| Formula | Space group | System | Theory | Remark | Result |
|---|---|---|---|---|---|
| amorphous In2O3 | - | In atom (bonded to 6 O; 3.74 Å from the defect) at an O vacancy (charge +2; the missing O was bonded to 3 In; nearest metals In at 2.1 Å, In at 2.2 Å, In at 2.4 Å, In at 2.8 Å and In at 3.3 Å) | LAK on r²SCAN geometries | such values missed their lab check, which had only other elements; a learned potential made the glass; the sign means little, as η is near 1 | quadrupole coupling C_Q of ¹¹⁵In 136 MHz |
| baddeleyite (ZrO2) | - | Sr–vacancy complex (Sr_{Zr}–Va_{O}), charge +1, spin 1/2, on the O site with 3 Zr at a mean 2.09 Å, about C1 symmetry, nucleus: O with 3 Zr at 2.10 to 2.19 Å, 1 O at 2.24 Å and 1 Sr at 2.40 Å, 2.24 Å from the atom with the most spin | DFT-HSE06 | this charge is never the stable one | net p spin on the atom (in its PAW sphere) 0.173 electrons |
| bare θ-TaN(0001), ending in Ta | - | ordered monolayer of the thiol C6H6S (R-SH → RS* + ½ H2, R = phenyl) | rev-vdW-DF2 | not checked against measurements; the uncoated surface has a lower, rebuilt form; a small difference, which magnifies errors; at one density or more, a ring has leant over, and binds through its carbons | reaction energy per added molecule (on going from 3.36 to 3.84 per nm², negative if favourable) -2.6 eV; reaction energy per added molecule (on going from 3.84 to 4.48 per nm², negative if favourable) -0.8 eV |
| 3C-SiC | - | Al–vacancy complex (Al_{Si}–Va_{Si}), in the lowest form on its migration path | DFT-PBEsol | the pair may not be bound; not checked against measurements | lowest principal value of the elastic dipole (positive if it expands the crystal) (charge -1, Fermi level at the valence band top) -18.5 eV; middle principal value of the elastic dipole (positive if it expands the crystal) (charge -1, Fermi level at the valence band top) -18.4 eV; highest principal value of the elastic dipole (positive if it expands the crystal) (charge -1, Fermi level at the valence band top) 9.9 eV |
| AlH3(N(CH3)3) adsorbed on Ir(111) precovered with 2.5 Me-amd per nm² | - | 1.61 nm² cell, Me-amd: N,N'-dimethylacetamidinate | optB88-vdW//rev-vdW-DF2 | the same calculation in rev-vdW-DF2 missed its lab check on clean surfaces; it may split as it lands; the clean surface's cell may differ in width | change in adsorption energy from the clean surface (positive if weaker) 0.94 eV |
| α-Bi2Te3 | - | P-on-Bi substitution (P_{Bi}), in the growth that favours it most, with chemical potentials relative to the elements of 0 eV for P and -0.67 eV for Bi | r²SCAN+rVV10 with HSE06 band edges | not checked against measurements | formation energy with Fermi level at valence band top (charge 0) 0.66 eV; formation energy with Fermi level at valence band top (charge -1) 1.75 eV; formation energy with Fermi level at valence band top (charge -2) 2.80 eV; formation energy with Fermi level in mid gap 0.66 eV |
| GaN | P6_3mc, #186 | Be substituting for Ga at a mixed (a+c) threading dislocation, Burgers vector 1/3⟨11-23⟩, line along [0001], glide plane (1-100), lowest core structure found, one defect per 10.4 Å of line | DFT-r2SCAN | not checked against measurements | transition level above the bulk valence band (0/-1, at the core) 0.79 eV |
| Ru(0001) with 1 ML of H in fcc sites | - | C atom (bonded to 3 H and N; one of 8 alike) of intact adsorbed Hf(NMe2)4, coverage 0.99 per nm² | RPBE ΔSCF on r²SCAN+rVV10 geometries | not checked against measurements; partly dissociated, with a bond stretched by over 18%; a bond of the surface opens | core-level C 1s binding-energy shift (relative to C bonded to 3 H and N in gaseous Hf(NMe2)4, a mean over 8 such atoms, after adding the adsorbate-free surface's work function) -0.70 eV |
| non-crystalline In-Ga oxide of metal composition In:Ga = 1:2 | - | Ga atom (bonded to 4 O at 1.82 to 1.91 Å) (the higher in coupling of 2 such), defect-free, quenched sample 3 | HSE06 on r²SCAN geometries | such values missed their lab check; a learned potential made the glass; the sign means little, as η is near 1 | quadrupole coupling C_Q of ⁷¹Ga 18.5 MHz |
| amorphous oxide with a metal composition of In:Ga:Zn = 1:1:4 | - | O atom (bonded to 4 Zn; 3.12 Å from the defect) at interstitial H (charge -1; as a hydroxyl; nearest metals Zn at 2.5 Å, Zn at 2.7 Å, Zn at 2.8 Å, Zn at 2.8 Å and Ga at 3.0 Å) | DFT-r2SCAN | such values missed their lab check; a learned potential made the glass; metals trap two of the electrons, and in HSE06 such forms are almost never as stable as charge +1 | quadrupole coupling C_Q of ¹⁷O -2.24 MHz; field-gradient asymmetry η 0.32 |
| zinc-blende GaP | F-43m | Sb on Ga's site, charge -1, spin 1/2, about C3v symmetry, nucleus: P with 3 Ga at 2.33 to 2.34 Å, 2.99 Å from the atom with the most spin | r²SCAN on HSE06 geometries | the isotropic part lacks core polarization | isotropic ³¹P hyperfine coupling a 592 MHz; axial ³¹P hyperfine coupling b (A∥ = a + 2b) 29.0 MHz |
| non-crystalline In-Ga oxide of metal composition In:Ga = 3:1 | - | metal atom (of those within 4 Å) whose 1s level changes most at an O vacancy (charge +2) | HSE06 ΔSCF on r²SCAN geometries | not checked against measurements; a learned potential made the glass; some sites aren't minima in HSE06; some sites include a lasting rearrangement of the glass | scatter (1σ) of the core-level Ga 2p binding-energy shift (over 8 sites where that is Ga) 0.37 eV; scatter (1σ) of the core-level In 3d binding-energy shift (over 27 sites where that is In) 0.26 eV |
| single Bi atom adsorbed on the pristine β-Mo2N(001) surface | - | unreacted with the surface | r²SCAN+rVV10 | this method missed its lab check; the slab's magnetism may be an artefact | binding energy against the free atom (positive if bound) 4.18 eV |
| substitutional Si on a Ti site at the C54 TiSi2(001)/N-terminated TiN(111) coincidence interface | - | one antisite atom per 1.38 nm², matched at 7:19 surface cells, rotated by 4.2°, TiN strained by -3.1% and -3.6%, with a the shortest axis and c the longest | DFT-r2SCAN | not checked against measurements; an idealized interface, with no sites tried inside the TiN | segregation energy from a substitutional site in bulk TiSi2 (negative if bound) (most stable site) -1.94 eV |
| a W vacancy near the interface of amorphous HfO2 on monolayer WSe2 | - | 3.2 Å into the monolayer WSe2 from interface 1, at a site bonded to 6 Se | TASK | one site in one model; the carrier is trapped on other atoms nearby; not converged with the cell's size; a broken-symmetry spin state; the same calculation in HSE06 missed its lab check | effective correlation energy U (charge -3) -0.34 eV |
| non-crystalline In-Zn oxide of metal composition In:Zn = 1:2 | - | Zn atom (neighbours O at 2.03, 2.06, 2.11 and 2.28 Å; H at 1.65 Å; nearest metal Zn at 2.80 Å; 1.65 Å from the defect) at an O vacancy holding one H (charge -1; as H on metal; the missing O was bonded to 4 Zn; nearest metals Zn at 1.7 Å, Zn at 1.8 Å, Zn at 2.3 Å, Zn at 3.2 Å and Zn at 3.4 Å) | HSE06 on r²SCAN geometries | such values missed their lab check; a learned potential made the glass; it may ionize in a larger cell; metals trap two of the electrons, and in HSE06 such forms are almost never as stable as charge +1; includes a lasting rearrangement of the glass | quadrupole coupling C_Q of ⁶⁷Zn -17.0 MHz; field-gradient asymmetry η 0.43 |